Within r2SCAN meta-GGA, Si substituting for O in HfZrO4 (P-1) (ordered alloy, Wyckoff position 2i with 1 Hf, 2 Zr and 1 O neighbors at an average distance of 2.20 Å) (remark: this charge state isn't settled) is found to have a shortest Si–Hf separation, defect charge -4 of 2.43 Å and a distance of the Si atom from the lattice site, charge -4 of 1.33 Å.